DFT results

When tetragonal SbSe₃ [P4/mmm] is calculated with PET-OMAD-S (machine-learned potential) (remark: without LO-TO splitting), the highest phonon wavenumber at q = 0 (without LO–TO splitting) is 112 cm-1.